r2SCAN predicts that molybdenum dihydride (MoH₂) (space group Fm3̄m, no. 225) has a density of 7.67 g/cm³, an energy above competing phases of 75 meV/atom, a cohesive energy of 3.36 eV/atom and a states at Fermi level of 0.38 per eV per atom.
In the lab, WO2Cl2 (orthorhombic) shows a density of 4.67 g/cm³ (298 K). r2SCAN+rVV10 predicts that tungsten dioxydichloride (WO₂Cl₂) (space group Fmm2, no. 42) has a density of 4.62 g/cm³, an energy above competing phases of -17 meV/atom and a cohesive energy of 5.16 eV/atom.
When Cr2AlC (P63/mmc) is measured, the density is 5.24 g/cm³ (theoretical density from lattice parameters). r2SCAN gives MAX-phase chromium aluminum carbide a density of 5.27 g/cm³, an energy above competing phases of -14 meV/atom, a cohesive energy of 4.68 eV/atom and a states at Fermi level of 0.43 per eV per atom.
r2SCAN+rVV10 gives AgAsSe₂ (space group Cc, no. 9) a density of 6.18 g/cm³ and a cohesive energy of 3.03 eV/atom.
r2SCAN gives ZrCu₂Cd (space group Fm3̄m, no. 225) a density of 8.58 g/cm³, a cohesive energy of 3.81 eV/atom and a states at Fermi level of 0.33 per eV per atom.
r2SCAN gives Sn(BF₄)F (space group P1̄, no. 2) a density of 3.80 g/cm³, an energy above competing phases of -6 meV/atom and a cohesive energy of 4.78 eV/atom.
As measured, MoO3 (orthorhombic, Pnma) has a density of 4.692 g/cm³. r2SCAN+D4 gives molybdic oxide-II (space group P2₁/m, no. 11) a density of 4.76 g/cm³ and an energy above competing phases of 26 meV/atom.
r2SCAN gives lithium hexafluorotitanate (Li₂TiF₆) (space group P4₂/mnm, no. 136) a density of 3.08 g/cm³, an energy above competing phases of -52 meV/atom and a cohesive energy of 4.96 eV/atom.